[PBE0-D3(BJ)/SMD//B3LYP-D4] reaction of the SiO₂ model cluster Si(OH)F₂-OSiH₃ with HF₂⁻ and NH₄⁺ in water that breaks the Si–O bond, 3 further explicit waters, etchant at 1 mol/L, its parts already together, associative path (remark: this method missed its lab check): ΔG(separated reactants → adduct Int4) at 25 °C = 11.9 kJ mol⁻¹, relative free energy ΔG of the Si–O bond-breaking transition state TS5 at 25 °C (separated reactants taken as zero) = 14.1 kJ mol⁻¹, relative free energy of the product complex (PC) at 25 °C, with the sum of the isolated reactants set to zero = -8.8 kJ mol⁻¹